Computed values

HSe2Ta in R3m
functional: PET-OMAD-S+D3(BJ) (machine-learned potential)
formation energy from the elements: -0.76 eV per atom

ZrFeRhGa in F-43m, +1.5% biaxial strain in the (001) plane
functional: HSEsol
remark: doubtful
calculated direct band gap: 0.645 eV

GeOTi2 in R-3m
functional: SevenNet-0 (machine-learned potential)
remark: doubtful: the cell is unstable against strain in DFT
compression modulus: 161 GPa

strontium aluminum niobium oxide (Sr2AlNbO6) in Fm-3m, (110) plane strained biaxially by -0.5%
functional: DD-r²SCANH
calculated energy band gap: 5.47 eV